Ba1 Si6 Y2 in R-3m, rhombohedral
functional: PBEsol
density: 4.399 g/cm³
mean distance to the nearest neighbour: 2.614 Å
lattice constant a: 7.122 Å
lattice constant c: 12.47 Å
mean distance from the Ba site to its 12 nearest neighbours: 3.166 Å

Sc2CF2 in R-3m, +2.25% biaxial strain in the (0001) plane
functional: optB88-vdW
computed band gap: 1.2 eV

magnesium telluride in R3m, rhombohedral
functional: PET-OMAD-S (machine-learned potential)
elastic constant C44: 9.64 GPa
Poisson's ratio (Hill average): 0.369
longitudinal speed of sound in a polycrystal: 3.708 km/s
transverse speed of sound in a polycrystal: 1.687 km/s
elastic Debye temperature: 175.9 K

Ag1 Mg1 Pt1 Zr1 in F-43m, cubic
functional: PBEsol
elastic constant C44: 52.98 GPa
Drude plasma energy (mean over directions): 4.464 eV
resistivity times mean free path, ρλ (mean over directions): 11.44 10⁻¹⁶ Ω m²
Poisson's ratio (Hill average): 0.370
longitudinal speed of sound in a polycrystal: 4.322 km/s
transverse speed of sound in a polycrystal: 1.960 km/s

Au1 Ta1 Zn4 in P6/mmm, hexagonal
functional: r2SCAN
density: 11.67 g/cm³
mean distance to the nearest neighbour: 2.576 Å
lattice constant a: 4.226 Å
lattice constant c: 5.880 Å
mean distance from the Ta site to its 14 nearest neighbours: 2.835 Å

Ag3 Cl4 Cs2 I2 Li1 in P1, triclinic
functional: r2SCAN
remark: doubtful
hole mass (harmonic mean over directions): 2.226 m_e

Ni2 Si1 Zr2 in Immm, orthorhombic
functional: PET-OMat-S (machine-learned potential)
remark: without LO-TO splitting
highest zone-center phonon: 393 cm⁻¹

As3 In5 N2 in Imm2, orthorhombic
functional: PET-MAD-S 1.6 (machine-learned potential)
lowest optical phonon at the zone centre (negative if imaginary): 50.93 cm⁻¹

Mg2 Se4 Te1 Zn3 in Imm2, orthorhombic, at 4 GPa
functional: PBEsol
remark: without LO-TO splitting
highest zone-center phonon: 352 cm⁻¹

Al1 As1 In1 Sb1 in P222₁, orthorhombic
functional: PBEsol
lattice constant a: 6.106 Å
lattice constant b: 6.106 Å
lattice constant c: 6.099 Å
density: 4.944 g/cm³
mean distance to the nearest neighbour: 2.581 Å

V3Mo3Sn2 in R32
functional: r2SCAN
phonon-limited resistivity at 300 K: 60 μΩ cm

Br7 Rb1 Sc2 in Cmmm, orthorhombic
functional: r2SCAN+D3(BJ)-ATM
lowest optical phonon at the zone centre (negative if imaginary): 31.83 cm⁻¹
mean electronic relative permittivity: 4.098
long-wavelength refractive index (mean over directions): 2.024

ordered GaSb₀.₇₅P₀.₂₅ in P-43m, cubic
functional: LDA
remark: doubtful: the gap is so narrow that the bands may be crossed or inverted
computed band gap: 0.0 eV

Cu2 Ge1 Hg1 S2 Te2 in Fmm2, orthorhombic
functional: WC
density of states within about 0.2 eV of the Fermi level: 0.118 states/eV per atom

tetragonal strontium dicarbide, -2.4% equibiaxial strain in (110)
functional: vdW-DF-cx
computed band gap: 1.3 eV

ordered In₀.₄Al₀.₆N in R3m, rhombohedral
functional: evGW@r2SCAN
computed band gap: 2.4 eV